First-principles data

[vdW-DF3-opt1] Ge3Te4 [R-3m]: ΔHf = -0.06 eV per atom
[PET-OMat-S+D3(BJ) (machine-learned potential)] Cd₂SrRbKS₄ [Cm]: ΔHf = -1.26 eV per atom
[DFT (PBEsol)] Cd₄MgSe₃S₂ [C2]: ΔHf = -0.74 eV per atom
[DFT (PBEsol)] AgKRbP [P2₁/m]: ΔHf = -0.33 eV per atom
[HSE06 hybrid DFT] Mg₅S₃SeTe [R3m]: ΔHf = -1.39 eV per atom
[PET-MAD-S 1.6 (machine-learned potential)] ZnCd₃S₄ [P4̄m2]: ΔHf = -0.86 eV per atom
[r2SCAN+rVV10] VMg₄PAs₆ [Cm] (remark: doubtful: it includes the strain energy of another functional's geometry): ΔHf = -0.32 eV per atom
[DFT-LDA] Ba4CaTe5 [R-3m]: ΔHf = -1.76 eV per atom
[TPSS] TlSr₂NaCl₆ [R3] (remark: doubtful: it includes the strain energy of another functional's geometry): ΔHf = -2.08 eV per atom
[optB88-vdW] CaAuCsTe₂ [Cmme]: ΔHf = -1.09 eV per atom
[r2SCAN meta-GGA] ZnCuPtTa [F4̄3m]: ΔHf = -0.34 eV per atom
[BEEF-vdW] InSnS3 [P-31m]: ΔHf = -0.40 eV per atom
[r2SCAN meta-GGA] Al₅ZrY₄ [P4/mmm]: ΔHf = -0.43 eV per atom
[r2SCAN meta-GGA] Al₂GaSb₃ [C222]: ΔHf = -0.26 eV per atom
[TM] Hg₂MgTe₃ [Cmc2₁]: ΔHf = -0.31 eV per atom
[DFT-LDA] NiAlLa₂O₆ [C2/m] (remark: doubtful: it includes the strain energy of another functional's geometry): ΔHf = -3.11 eV per atom
[MACE-MPA-0 (machine-learned potential)] Sn₃NiBa [I4mm]: ΔHf = -0.48 eV per atom
[r2SCAN+rVV10] Ti₃S₂Se₄ [P3m1]: ΔHf = -1.41 eV per atom
[DFT-LDA] In2NiCu [P4/mmm]: ΔHf = -0.01 eV per atom
[DFT (PBEsol)] InHfSc₂C [P4/mmm]: ΔHf = -0.68 eV per atom
[r2SCAN meta-GGA] K4H4TeSSe2 [Cm]: ΔHf = -0.79 eV per atom
[rVV10] In₄HgAs₄Se [R3m] (remark: doubtful: it includes the strain energy of another functional's geometry): ΔHf = -0.17 eV per atom
[AM05+SOC] PdNbTiHf [P4mm] (remark: doubtful: it includes the strain energy of another functional's geometry): ΔHf = -0.34 eV per atom
[r2SCAN meta-GGA] Cd₄SnSeTe₄ [R3m]: ΔHf = -0.47 eV per atom